Computed values

Crystal  Space group  System  Method  Remark  Result
an extra W atom in amorphous LaAlO3  -  Fermi level at mid-gap  r²SCAN  not checked against measurements; a learned potential made the glass  equilibrium charge state 4 e
SiC  No. 186  Fe on Si's site at the C core of the basal 30° Shockley partial, 4H polytype, Burgers vector 1/3⟨1-100⟩, line along ⟨11-20⟩, glide plane (0001), core structure: glide set, with its core atoms paired along the line, one defect per 12.3 Å of line  HSE06 on r2SCAN geometries  not checked against measurements  most stable charge state at the dislocation core with the Fermi level at mid-gap -1 e; stable q (bulk site, EF − EV = Eg/2) -1 e; ε(0/-1) − E_VBM,bulk at the core 1.44 eV; ε(+2/+1) − E_VBM in the bulk 0.07 eV; ε(+1/0) − E_VBM in the bulk 0.41 eV; ε(0/-1) − E_VBM in the bulk 0.88 eV
Si  No. 227  Ir on Si's site at the Lomer edge dislocation, Burgers vector 1/2⟨110⟩, line along ⟨110⟩, glide plane (001), core structure: 5/7 ring, one defect per 15.4 Å of line  HSE06 on r2SCAN geometries  not checked against measurements; the crystal between the cell's cores is strongly sheared  most stable charge state at the dislocation core with the Fermi level at mid-gap -1 e; stable q (bulk site, EF − EV = Eg/2) 1 e; ε(+1/-1) − E_VBM,bulk at the core 0.34 eV; ε(+1/0) − E_VBM in the bulk 0.61 eV; ε(0/-1) − E_VBM in the bulk 0.93 eV
interstitial metal atom, Ta, in a-SiN:H with hydrogen concentration of 20 at.%  -  Fermi level at mid-gap  r2SCAN+rVV10 on r2SCAN geometries  not checked against measurements; the glass is a bond-switching model  equilibrium charge state 1 e
additional La atom in porous low-k organosilicate (SiCOH) containing two CH3 groups for every three Si  -  Fermi level at mid-gap  PBEsol on r2SCAN geometries  not checked against measurements; the glass is a bond-switching model; a higher charge may be more stable  equilibrium charge state 1 e
InP  No. 216  Si on In's site at the In core of the Lomer edge dislocation, Burgers vector 1/2⟨110⟩, line along ⟨110⟩, glide plane (001), core structure: 5/7 ring, one defect per 16.7 Å of line  HSE06 on r2SCAN geometries  not checked against measurements; the crystal between the cell's cores is strongly sheared  most stable charge state at the dislocation core with the Fermi level at mid-gap 1 e; stable q (bulk site, EF − EV = Eg/2) 1 e
single interstitial K atom in a-Ta3N5  -  Fermi level at mid-gap  r²SCAN  not checked against measurements; a learned potential made the glass  equilibrium charge state 1 e
an extra Ni atom in amorphous La2Si2O7  -  Fermi level at mid-gap  r²SCAN  not checked against measurements; a learned potential made the glass  equilibrium charge state 1 e
GaAs  No. 216  Bi on As's site at the As core of the Frank partial of vacancy type, Burgers vector 1/3⟨111⟩, line along ⟨110⟩, fault plane (111), lowest core structure found, one defect per 16.0 Å of line  HSE06 on r2SCAN geometries  not checked against measurements  most stable charge state at the dislocation core with the Fermi level at mid-gap 0.00 e; stable q (bulk site, EF − EV = Eg/2) 0.00 e; ε(+2/0) − E_VBM,bulk at the core 0.60 eV
ZnO  No. 186  Cd on Zn's site at the threading mixed (a+c) dislocation, Burgers vector 1/3⟨11-23⟩, line along [0001], glide plane (1-100), lowest core structure found, one defect per 10.4 Å of line  HSE06 on r2SCAN geometries  not checked against measurements  most stable charge state at the dislocation core with the Fermi level at mid-gap 0.00 e; stable q (bulk site, EF − EV = Eg/2) 0.00 e
single interstitial Ni atom in a-Ga2O3  -  Fermi level at mid-gap  PBEsol on r2SCAN geometries  not checked against measurements; a learned potential made the glass  equilibrium charge state 2 e
single interstitial Rh atom in a-La2O3  -  Fermi level at mid-gap  PBEsol on r2SCAN geometries  not checked against measurements; a learned potential made the glass  equilibrium charge state 1 e
single interstitial Mo atom in a-As2Se3  -  Fermi level at mid-gap  PBEsol on r2SCAN geometries  the same calculation in r2SCAN missed its lab check; a learned potential made the glass; no lower charge was tried; the guest binds to a flaw of the glass in some cells  equilibrium charge state 0.00 e
single interstitial Ru atom in a-Zn2SiO4  -  Fermi level at mid-gap  HSE06 on r2SCAN geometries  not checked against measurements; a learned potential made the glass  equilibrium charge state 2 e
an extra Ir atom in amorphous GeSe  -  Fermi level at mid-gap  HSE06 on r2SCAN geometries  not checked against measurements; a learned potential made the glass  equilibrium charge state 1 e
added Mg atom in borophosphosilicate glass, 3 B + 2 P per 14 Si  -  Fermi level at mid-gap  PBEsol on r2SCAN geometries  not checked against measurements; the glass is a bond-switching model; no lower charge was tried  equilibrium charge state 0.00 e
an extra La atom in amorphous SnO2  -  Fermi level at mid-gap  DD-PBE0 on r2SCAN geometries  not checked against measurements; a learned potential made the glass  equilibrium charge state 3 e
single interstitial Ti atom in a-HfO2  -  Fermi level at mid-gap  r2SCAN+rVV10 on r2SCAN geometries  not checked against measurements; a learned potential made the glass  equilibrium charge state 4 e
single interstitial Zn atom in a-ZrSiO4  -  Fermi level at mid-gap  PBEsol on r2SCAN geometries  not checked against measurements; a learned potential made the glass  equilibrium charge state 2 e
an extra Mo atom in amorphous WO3  -  Fermi level at mid-gap  r²SCAN  not checked against measurements; a learned potential made the glass  equilibrium charge state 6 e
single interstitial Ir atom in a-In2O3  -  Fermi level at mid-gap  DD-PBE0 on r2SCAN geometries  not checked against measurements; a learned potential made the glass; no lower charge was tried; the cell was lower at charge 0, +1, +2 and +3, which isn't counted; charge or spin leaves the guest in some cells; an electronic state is unsure  equilibrium charge state -1 e